At the optB86b-vdW on r²SCAN geometries level, Os migration by the vacancy mechanism in NbSi2 (P6222) (on Nb's site, paired with a vacancy of Nb) (remark: the same calculation in r2SCAN missed its lab check; an upper bound) shows an activation energy for diffusion with a frozen-in vacancy concentration of 4.64 eV. At the optB86b-vdW on r²SCAN geometries level, vacancy-mediated iron diffusion in Ti₂N (dititanium nitride) (P4₂/mnm, #136) (substituting for Ti, as a complex with a vacant Ti site) (remark: the same calculation in r2SCAN missed its lab check) shows an activation energy for diffusion with a frozen-in vacancy concentration of 1.80 eV. At the RPBE on r²SCAN geometries level, Pd migration by the vacancy mechanism in Mo3Al (Pm-3n) (on Mo's site, paired with a vacancy of Mo) (remark: the same calculation in r2SCAN missed its lab check; an upper bound) shows an activation energy for diffusion with a frozen-in vacancy concentration of 2.25 eV. According to RPBE on r²SCAN geometries, vacancy-mediated indium diffusion in NbAl₃ (niobium trialuminide) (I4/mmm, #139) (substituting for Al, as a complex with a vacant Al site) (remark: the same calculation in r2SCAN missed its lab check) has an activation energy for diffusion with a frozen-in vacancy concentration of 0.72 eV. According to RPBE on r²SCAN geometries, vacancy-mediated cobalt diffusion in TiSi₂ (titanium disilicide) (Fddd, #70) (from substitutional Co on the Si sublattice plus an Si vacancy, the most stable pair having Co on an Ti site, lattice parameters a < b < c) (remark: the same calculation in r2SCAN missed its lab check; an upper bound) has an activation energy for diffusion with a frozen-in vacancy concentration of 0.31 eV. At the r²SCAN level, vacancy-mediated gold diffusion in W₂C (ditungsten carbide) (P-31m, #162) (substituting for W, as a complex with a vacant W site) (remark: this method missed its lab check) shows an activation energy for diffusion with a frozen-in vacancy concentration of 2.68 eV. At the optB86b-vdW on r²SCAN geometries level, vacancy-mediated chromium diffusion in MoN (molybdenum mononitride) (Pnma, #62) (Mo-site substitution plus Mo vacancy, b < c < a cell convention) (remark: the same calculation in r2SCAN missed its lab check; the perfect host can distort, which makes this less sure) shows an activation energy for diffusion with a frozen-in vacancy concentration of 2.46 eV. At the PBEsol on r²SCAN geometries level, vacancy-mediated bismuth diffusion in WC (tungsten carbide) (P-6m2, #187) (substituting for C, as a complex with a vacant C site) (remark: the same calculation in r2SCAN missed its lab check) shows an activation energy for diffusion with a frozen-in vacancy concentration of 3.80 eV.